First-principles data

* O-vacancy defect close to the Al<sub>2</sub>O<sub>3</sub> (amorphous)/ZnO(11-20) heterointerface, distance into ZnO from interface 1: 0.5 Å, first coordination shell of 1 Al and 3 Zn: HSE06 (remark: one site in one model; shallow levels aren't counted) stable charge with the Fermi level at the VBM of ZnO 2 e, stable charge with the Fermi level at the CBM of ZnO 0.00 e